Computed values

DFT (PBEsol) run on AlIn3S4Se2 in Cm finished: bulk elastic modulus = 20 GPa
PET-MAD-S 1.6 (machine-learned potential) run on CaLaIrZn in Amm2 finished: bulk elastic modulus = 58 GPa
PET-OMAD-S (machine-learned potential) run on WTiPd4 in P4/mmm finished: bulk elastic modulus = 197 GPa
HSE06 hybrid DFT run on ordered Zn0.75Cd0.25S0.25Te0.75 in Cm finished: bulk elastic modulus = 50 GPa
MACE-MPA-0 (machine-learned potential) run on HfTi2C3 in P3m1 (remark: doubtful) finished: bulk elastic modulus = 227 GPa
DFT (PBEsol) run on La2AgIn3 in Cm finished: bulk elastic modulus = 63 GPa
SevenNet-0 (machine-learned potential) run on KTiF2BrCl in I4/mmm finished: bulk elastic modulus = 40 GPa
HSE06 hybrid DFT run on CsZn4Bi3 in P4/mmm finished: bulk elastic modulus = 23 GPa
DFT (PBEsol) run on PdAg4Sn in C2/m finished: bulk elastic modulus = 121 GPa
HSE06 hybrid DFT run on NiRh3Al8 in Pm-3m finished: bulk elastic modulus = 130 GPa
r2SCAN meta-GGA run on BaAg2Sn3 in P6/mmm finished: bulk elastic modulus = 52 GPa
WC run on LuGaSe2 in R-3m finished: bulk elastic modulus = 45 GPa